DFT results

We ran PBE+D3(BJ) on trigonal ordered Hf₀.₅Zr₀.₅Se₂ (space group P3̄m1) (+1% biaxial strain in the (0001) plane) and found that its lattice constant a is 3.763 Å, its lattice constant c is 12.05 Å, its density is 6.578 g/cm³, its mean distance to the nearest neighbour is 2.683 Å, its shortest distance from Se to its first shell of neighbours is 2.679 Å and its longest distance from Se to its first shell of neighbours is 2.688 Å. When monoclinic Ge1 O8 Ti2 Zr1 (space group Cm) (+4.5% shear strain between [100] and [010]) is calculated with LDA, the mean distance to the nearest neighbour is 1.901 Å, the shortest distance from O to its first shell of neighbours is 1.837 Å and the longest distance from O to its first shell of neighbours is 2.135 Å.